Simulation summary

When Cu2BeI4 (space group I-42m, #121) is calculated with r2SCAN+rVV10, the magnetization M is 0.00 μ_B/atom.

We ran r2SCAN on BaCu2O2 (space group I41/amd, #141) and found that its magnetization M is 0.00 μ_B/atom.

We ran r2SCAN on CaRuH3 (space group Pm-3m, #221) and found that its magnetization M is 0.00 μ_B/atom.

When BaGa2Ge2 (space group I4/mmm, #139) is calculated with PBE, the magnetization M is 0.00 μ_B/atom.